Simulation summary

Within DD-PBE0 on HSE06 geometries, F on O's site next to N on O's site in InGaZnO4 [P2/m] (Ga and Zn ordered in rows, charge +1, spin 1/2, on the O site with 2 Ga and 2 Zn at a mean 2.03 Å and the O site with 3 In and 1 Zn at a mean 2.12 Å, about Cs symmetry, nucleus: Zn with 4 O at 1.94 to 2.02 Å, 2.57 Å from the atom with the most spin) (remark: the isotropic part lacks core polarization) is found to have an isotropic hyperfine coupling constant of ⁶⁷Zn of -14.6 MHz and a b(⁶⁷Zn) (hyperfine convention A∥ = a + 2b) of 1.92 MHz.

$\mathrm{Ru_{Zn}}$ in zinc oxide (charge +1, spin 5/2, about C3v symmetry, nucleus: Zn with 4 O at 1.95 to 2.01 Å, 3.3 Å from the atom with the most spin, mean of 6 alike) was studied in r²SCAN on HSE06 geometries (remark: the isotropic part lacks core polarization), where its isotropic hyperfine coupling constant of ⁶⁷Zn equals 0.37 MHz and its b(⁶⁷Zn) (hyperfine convention A∥ = a + 2b) equals 0.23 MHz.